Computed values

r2SCAN meta-GGA gives TlOs3O9 in P6mm, no. 183 a volume of 13.2 Å³/atom.
r2SCAN meta-GGA gives MnCoIrSi in R-3m, no. 166 a volume of 12.3 Å³/atom.